Calculations on AlMg (Imma) with EAM (force field) yield an E − E(R-3m ordering) of 1.320 meV/atom.

With PET-MAD-S 1.6 (machine-learned potential), we obtain for InAg (Imma) (remark: doubtful: it relaxed to a cell whose proportions differ from the given one's by over 8%) an E − E(R-3m ordering) of 11.76 meV/atom.

Calculations on NiCo (Fd-3m) with BLYP (remark: doubtful: it includes the strain energy of another functional's geometry) yield an E − E(R-3m ordering) of 0.529 meV/atom.